First-principles data

IrHf6Sb2 [P31m, #157], neutral antisite iridium on the hafnium sublattice (Ir(Hf)) (14-fold site), 27-atom cell by rMGGAC -> electronic density of states near the Fermi level (within about 0.4 eV) 0.582 states/eV per atom
CaLa2Se4 [P2/m], neutral Ca vacancy, 28-atom cell by r2SCAN meta-GGA -> mean outward displacement of first-shell atoms from the defect site 0.173 angstrom, max. displacement of host atoms 0.305 angstrom
AlB2-type magnesium diboride [P6/mmm, #191], germanium incorporated on the magnesium sublattice (Ge(Mg)), 1 in 8 by r2SCAN-L -> electronic density of states near the Fermi level (within about 0.4 eV) 0.214 states/eV per atom
MnK2GeF6 [R-3, #148] by HSE12 -> maximum atom-resolved spin moment 4.446 Bohr magnetons
AlY3N [Pm-3m, #221], zinc incorporated on the aluminum sublattice (Zn(Al)), 1 in 7 by DFT (PBEsol) -> electronic density of states near the Fermi level (within about 0.4 eV) 0.388 states/eV per atom
Co2Ru5 [R-3m, #166] by r2SCAN meta-GGA -> electronic density of states near the Fermi level (within about 0.4 eV) 1.033 states/eV per atom, electron spin polarization in an energy window around E_F -16.74 %, maximum atom-resolved spin moment 1.939 Bohr magnetons
In6Ti5Hf(001) slab [Immm, #71], 19.0 Å film by r2SCAN meta-GGA -> electronic density of states near the Fermi level (within about 0.2 eV) 0.862 states/eV per atom
AgCo3Nb2 [Ama2, #40], neutral antisite silver on the cobalt sublattice (Ag(Co)) (site 1 of 3), 36-atom cell, from the pure elements by DFT (PBEsol) -> energy of formation 1.15 eV
Mg3Zn3S2Te4 [P1] by DFT (PBEsol) -> theoretical largest gap near E_F 1.261 eV, theoretical HOMO-LUMO gap 1.261 eV
CaZn2 [P63/mmc], neutral Zn vacancy (12-fold site), 36-atom cell by r2SCAN+D3(BJ) -> electronic density of states near the Fermi level (within about 0.4 eV) 0.429 states/eV per atom
Cr2Co [I4/mmm], (001) surface, 11.1 Å film by DFT (PBEsol) -> electronic density of states near the Fermi level (within about 0.2 eV) 1.077 states/eV per atom
Rh2Ir3 [I4/mmm, #139], manganese incorporated on the rhodium sublattice (Mn(Rh)), 1 in 10 by HSE06 hybrid DFT (remark: doubtful) -> substitution energy -0.80 eV
Al3MnSc3Si2(10-10) slab [P-62m, #189], 11.4 Å film by HSE06 hybrid DFT (remark: not the ground state) -> work function 3.26 eV
Ni3Rh4Ge(100) slab [I4/mmm, #139], 3.8 Å film by DFT (PBEsol) -> electronic density of states near the Fermi level (within about 0.2 eV) 1.518 states/eV per atom, electron spin polarization in an energy window around E_F -42.95 %, maximum atom-resolved spin moment 0.853 Bohr magnetons
InZnPt(110) slab [F-43m, #216], 8.7 Å film by PET-OMAD-S (machine-learned potential) -> surface energy γ 0.94 J m-2
t-zirconium oxide, rhenium incorporated on the zirconium sublattice (Re(Zr)), 1 in 16 by MS-PBEl -> total spin magnetic moment of the cell 0.999 Bohr magnetons, maximum atom-resolved spin moment 0.819 Bohr magnetons
Ru2La3 [R-3c, #167] by r2SCAN meta-GGA -> a-axis length 7.267 angstrom, length of lattice vector c 18.78 angstrom
Sc2NiAl4Si2 [I4/mmm] by r2SCAN meta-GGA -> theoretical band-gap energy 0.00 eV
Ga4CuIr3Sr2 [P-4m2, #115] by r2SCAN meta-GGA -> a-axis length 4.295 angstrom, length of lattice vector c 10.28 angstrom
AlIn3Cu4Se8 [P1, #1], zinc incorporated on the indium sublattice (Zn(In)) (site 1 of 3), 1 in 6 by r2SCAN meta-GGA -> a-axis length 5.717 angstrom, b 6.992 angstrom, length of lattice vector c 10.71 angstrom, mean distance between the dopant and its 4 nearest neighbours 2.462 angstrom, ΔV_atom/V_atom -1.636 %
AlGa6PAs6 [R3m, #160], neutral aluminum self-interstitial (Al(i)), 42-atom cell, from the pure elements by SevenNet-0 (machine-learned potential) -> energy of formation 1.84 eV
NbZr5CN5 [P4/mmm, #123], tantalum incorporated on the niobium sublattice (Ta(Nb)), 1 in 4 by r2SCAN meta-GGA -> substitution energy 0.28 eV
davemaoite (calcium metasilicate) [Pm-3m, #221], molybdenum incorporated on the silicon sublattice (Mo(Si)), 1 in 8 by DFT (PBEsol) -> total spin magnetic moment of the cell 2 Bohr magnetons
Mg2Cd4TeSe5 [P1] by HSE06 hybrid DFT -> conduction-band effective mass 0.15 mₑ
GaNbTiC [P-6m2, #187], tantalum incorporated on the niobium sublattice (Ta(Nb)), 1 in 8 by r2SCAN+SOC (remark: doubtful: it includes the strain energy of another functional's geometry) -> substitution energy -0.01 eV
Ti2WCuAl8 [Amm2], Ge substituting for Al (next to 6 Al, 2 Cu, 2 Ti and 2 W), 1 in 24 by PET-OMAD-S (machine-learned potential) -> substitution energy 0.22 eV
TiMg2SiN4 [Pmn21, #31], neutral interstitial helium atom (He(i)), 32-atom cell by r2SCAN meta-GGA -> theoretical largest gap near E_F 3.110 eV, theoretical HOMO-LUMO gap 3.110 eV
AlAu [P-6m2, #187], indium incorporated on the aluminum sublattice (In(Al)), 8.33% In by DFT (PBEsol) -> electronic density of states near the Fermi level (within about 0.4 eV) 0.274 states/eV per atom
SnPd2Se3(0001) slab [P-3m1, #164], 5.0 Å film by HISS -> electronic density of states near the Fermi level (within about 0.2 eV) 0.597 states/eV per atom
Ga3Pt3Sc(0001) slab [R-3, #148], 11.7 Å film by MACE-MPA-0 (machine-learned potential) -> surface energy γ 1.13 J m-2
Ti2GeN [R-3m], (11-20) surface, 9.0 Å film by DFT (PBEsol) -> electronic density of states near the Fermi level (within about 0.2 eV) 0.722 states/eV per atom
Sn2CuAu8 [C2/m, #12] by HSEsol -> theoretical band-gap energy 0.00 eV